An Ag vacancy in Ag₃SbS₄ (No. 121) (site at 0 0 0, multiplicity 2, Wyckoff letter a) was studied in r²SCAN with HSE06 band edges, where its (0/-) charge transition level above the VBM equals 0.08 eV and its (0/-) charge transition level below the CBM equals 1.08 eV.
Within r²SCAN with HSE06 band edges, interstitial O in Ge(SeO3)2 (P21/c) (in the growth that favours it most) (remark: further charges may be stable) is found to have a defect formation enthalpy with the Fermi energy at midgap of 1.93 eV.
Within HSE06, the (100) surface of CuPS3 (P42/mnm) (ending in 2 S over S, from the bulk band edges) is found to have an ionization potential (IP) of 6.1 eV.
Within r2SCAN, the (001) Ba₂Zr₆O₁₃ surface (No. 12) (Zr termination above O and O) is found to have a surface formation energy of 1.5 J/m^2.